## monoclinic Sr$_{2}$SnI$_{6}$ [C2/m, #12]
r²SCAN+rVV10 results
energy of formation: -1.7 eV/atom

## trigonal Ti$_{2}$ZrS$_{4}$Se$_{2}$ [P3m1, #156], on the lattice of Hf2ZrS4Se2
rVV10 results
remark: without LO-TO splitting
top optical phonon: 310 cm-1